Relaxed structures from a DFT study of ZrCp(NMe2)3 adsorbed on Si(100)-(2×1), with one Cl on each dimer atom

They can include metastable forms and reference structures, such as a clean host or a free molecule. Learned potentials proposed many of the starting structures, and made any amorphous part.

A slab (C11Cl8H39N3Si56Zr), relaxed in r2SCAN+rVV10 with the first 32 atoms held:
118
Lattice="10.8715 0 0 0 10.8715 0 0 0 35" pbc="T T F"
H 0.805 0.805 5.004
H 6.24 0.804 5
H 1.913 1.913 5.004
H 7.35 1.914 5
H 3.523 3.523 5.004
H 8.958 3.522 5
H 4.63 4.63 5.004
H 10.068 4.632 5
H 0.804 6.24 5
H 6.241 6.241 5.004
H 7.348 7.348 5.004
H 1.914 7.35 5
H 3.522 8.958 5
H 8.959 8.959 5.004
H 4.632 10.068 5
H 10.066 10.066 5.004
Si 0 0 5.927
Si 5.436 0 5.927
Si 2.718 2.718 5.927
Si 8.154 2.718 5.927
Si 0 5.436 5.927
Si 5.436 5.436 5.927
Si 2.718 8.154 5.927
Si 8.154 8.154 5.927
Si 4.077 1.359 7.286
Si 9.513 1.359 7.286
Si 1.359 4.077 7.286
Si 6.795 4.077 7.286
Si 4.077 6.795 7.286
Si 9.513 6.795 7.286
Si 1.359 9.513 7.286
Si 6.795 9.513 7.286
Si 8.132 0.022 8.643
Si 5.458 2.696 8.643
Si 10.85 2.74 8.643
Si 8.175 5.415 8.642
Si 2.697 5.457 8.642
Si 0.021 8.133 8.643
Si 5.415 8.176 8.643
Si 2.741 10.85 8.64
Si 1.361 1.357 9.92
Si 4.078 4.077 9.923
Si 6.796 6.797 9.923
Si 9.512 9.513 9.923
Si 6.796 1.36 10.078
Si 9.511 4.077 10.075
Si 1.358 6.793 10.076
Si 4.078 9.515 10.076
Si 0.001 0.001 11.241
Si 2.72 2.714 11.241
Si 5.437 5.438 11.243
Si 8.153 8.155 11.247
Si 5.438 0.002 11.474
Si 8.155 2.72 11.475
Si 10.868 5.435 11.471
Si 2.718 8.155 11.467
Si 9.582 1.295 12.723
Si 4.016 1.427 12.727
Si 1.419 4.004 12.714
Si 6.731 4.147 12.727
Si 4.143 6.735 12.718
Si 9.447 6.861 12.727
Si 6.859 9.448 12.728
Si 1.293 9.576 12.718
Si 2.221 0.495 13.928
Si 0.511 2.207 13.94
Si 4.927 3.236 13.934
Si 3.211 4.936 13.912
Si 7.647 5.946 13.94
Si 5.933 7.655 13.942
Si 10.37 8.658 13.937
Si 8.662 10.369 13.931
Cl 2.676 5.418 15.845
Cl 8.183 0 15.87
Cl 0.025 2.695 15.882
Cl 5.405 2.79 15.888
Cl 8.157 5.455 15.876
Cl 5.416 8.144 15.875
Cl 10.859 8.184 15.881
Cl 2.741 10.832 15.852
H 5.433 0.24 17.198
H 5.684 5.885 17.673
H 2.263 7.388 17.786
H 6.329 9.915 18.134
H 3.497 1.384 18.248
C 5.742 10.832 18.215
H 4.068 5.83 18.381
H 1.575 9.909 18.358
H 7.292 7.597 18.461
H 6.411 0.756 18.581
C 5.117 6.009 18.607
C 2.113 7.791 18.777
C 1.754 9.124 19.076
N 4.603 10.653 19.091
C 3.856 1.013 19.221
N 5.311 7.323 19.175
H 5.461 5.22 19.295
C 6.727 7.569 19.406
H 4.479 1.811 19.656
H 2.989 0.883 19.872
H 6.886 8.524 19.918
H 7.174 6.786 20.037
C 2.258 7.09 20.001
Zr 4.146 8.836 19.965
H 2.534 6.052 20.111
C 1.7 9.253 20.483
H 1.462 10.152 21.034
C 2.005 7.993 21.054
H 5.093 0.304 21.872
N 4.962 9.087 21.857
H 2.05 7.77 22.11
H 4.941 7.014 22.187
C 5.197 10.329 22.554
C 5.113 7.947 22.732
H 6.212 10.364 22.98
H 6.127 7.897 23.157
H 4.496 10.475 23.392
H 4.41 7.975 23.581

A slab (C11Cl8H39N3Si56Zr), relaxed in r2SCAN+rVV10 with the first 32 atoms held:
118
Lattice="10.8715 0 0 0 10.8715 0 0 0 35" pbc="T T F"
H 0.805 0.805 5.004
H 6.24 0.804 5
H 1.913 1.913 5.004
H 7.35 1.914 5
H 3.523 3.523 5.004
H 8.958 3.522 5
H 4.63 4.63 5.004
H 10.068 4.632 5
H 0.804 6.24 5
H 6.241 6.241 5.004
H 7.348 7.348 5.004
H 1.914 7.35 5
H 3.522 8.958 5
H 8.959 8.959 5.004
H 4.632 10.068 5
H 10.066 10.066 5.004
Si 0 0 5.927
Si 5.436 0 5.927
Si 2.718 2.718 5.927
Si 8.154 2.718 5.927
Si 0 5.436 5.927
Si 5.436 5.436 5.927
Si 2.718 8.154 5.927
Si 8.154 8.154 5.927
Si 4.077 1.359 7.286
Si 9.513 1.359 7.286
Si 1.359 4.077 7.286
Si 6.795 4.077 7.286
Si 4.077 6.795 7.286
Si 9.513 6.795 7.286
Si 1.359 9.513 7.286
Si 6.795 9.513 7.286
Si 8.133 0.021 8.644
Si 5.458 2.696 8.643
Si 10.849 2.74 8.642
Si 8.176 5.415 8.642
Si 2.696 5.458 8.643
Si 0.022 8.132 8.644
Si 5.415 8.175 8.643
Si 2.74 10.85 8.641
Si 1.359 1.359 9.919
Si 4.078 4.078 9.922
Si 6.796 6.795 9.922
Si 9.512 9.511 9.925
Si 6.796 1.359 10.078
Si 9.511 4.077 10.076
Si 1.359 6.795 10.078
Si 4.077 9.514 10.075
Si 0.003 0 11.243
Si 2.716 2.718 11.239
Si 5.438 5.437 11.244
Si 8.154 8.151 11.248
Si 5.437 -0.001 11.473
Si 8.153 2.719 11.474
Si 10.869 5.436 11.473
Si 2.72 8.155 11.472
Si 9.582 1.297 12.722
Si 4.011 1.426 12.718
Si 1.423 4.011 12.719
Si 6.728 4.142 12.727
Si 4.147 6.734 12.722
Si 9.446 6.856 12.731
Si 6.857 9.444 12.727
Si 1.296 9.578 12.725
Si 2.218 0.504 13.935
Si 0.508 2.215 13.938
Si 4.924 3.224 13.933
Si 3.217 4.941 13.926
Si 7.648 5.935 13.945
Si 5.94 7.649 13.95
Si 10.37 8.656 13.936
Si 8.663 10.367 13.924
Cl 2.706 5.467 15.85
Cl 2.73 0.002 15.868
Cl 8.186 0.001 15.865
Cl 0.021 2.712 15.878
Cl 5.38 2.723 15.879
Cl 8.128 5.418 15.881
Cl 5.459 8.15 15.887
Cl 10.854 8.173 15.879
H 5.646 0.245 17.282
H 7.64 2.353 17.744
H 5.201 4.883 17.756
H 3.172 3.366 17.896
H 9.206 1.736 18.303
H 8.887 3.481 18.274
C 5.576 10.836 18.323
C 8.433 2.499 18.486
H 3.414 0.268 18.761
C 5.434 4.614 18.797
H 7.667 10.257 18.839
H 6.52 4.614 18.909
C 3.443 3.316 18.962
C 6.636 10.377 19.14
C 4.394 10.843 19.103
N 4.878 3.324 19.162
H 2.99 2.415 19.38
H 5.028 5.419 19.431
H 2.969 4.178 19.456
N 7.909 2.439 19.832
Zr 5.971 1.79 20.06
C 6.112 10.12 20.427
C 4.724 10.405 20.401
H 9.742 1.88 20.73
H 9.426 3.62 20.699
C 8.947 2.636 20.817
H 4.041 10.315 21.232
H 6.676 9.774 21.28
H 5.98 4.078 21.603
H 8.531 2.576 21.824
N 5.742 2.035 22.093
C 5.768 3.441 22.468
H 4.809 3.769 22.894
H 5.504 0.153 22.987
H 6.549 3.637 23.218
C 5.505 1.209 23.251
H 4.539 1.442 23.727
H 6.28 1.364 24.016
